DFT results

Formula & System & Method & Remark & Result \\
\hline
complex of one oxygen vacancy and 2 hydrogen atoms near the interface of Si₄O₅N₂ on Si(001) & in the amorphous Si₄O₅N₂, 0.6 Å away from interface 1 & r2SCAN & one site in one model; this method missed its lab check & Si-H bond length, charge state 0 1.463 Å; Si-H stretch harmonic vibrational frequency in the 0 charge state 2344 cm-1; anharmonic Si-H stretch LVM frequency, charge state 0 2282 cm-1; harmonic Si-D stretch wavenumber at charge state 0 1687 cm-1; anharmonic Si–D stretching-mode wavenumber (q = 0) 1654 cm-1 \\
(0001)-oriented β-Si₃N₄ with surface concentrations of 6.0 × 10¹⁴ NH₂/cm² and 6.0 × 10¹⁴ NH/cm² & N atom (in a molecule with no bond to the surface; bonded to 2 C and Hf; one of 3 alike) of intact adsorbed HfCp(NMe2)3, surface concentration Γ = 0.67 nm⁻² & r2SCAN ΔSCF on r2SCAN+rVV10 geometries & not checked against measurements & N 1s core-level shift (CLS) vs. N bonded to 2 C and Hf in gas-phase CpHf(NMe2)3, averaged over 3 such atoms -0.69 eV; ΔEIS(N 1s) relative to N bonded to 2 C and Hf in gaseous HfCp(NMe2)3, averaged over 3 such atoms 0.01 eV; final-state (screening) part of the N 1s shift relative to N bonded to 2 C and Hf in gaseous HfCp(NMe2)3, a mean over 3 such atoms -0.70 eV \\